| compound | space group | functional | polycrystalline shear modulus in the Voigt-Reuss-Hill approximation [GPa] | VRH Young's modulus [GPa] | Hill-averaged Poisson ratio | speed of sound (longitudinal, polycrystalline) [km s⁻¹] | S-wave velocity of the polycrystalline material [km s⁻¹] | Debye temperature from elastic constants [K] |
|---|---|---|---|---|---|---|---|---|
| CdHg3STe3 | Amm2 | PET-OMat-S (machine-learned potential) | 12.66 | 33.99 | 0.342 | 2.778 | 1.360 | 140.1 |